DFT results

## MgAl23N16As8 [P3m1]
PBEsol+D3(BJ) results
DOS within ~0.4 eV of EF: 0.092 states/eV per atom